With DFT-LDA, we obtain for Ba2ZrMoO6 in Fm-3m, no. 225 (-3.6% strain applied along the [111] axis) a calculated Eg of 0.00 eV.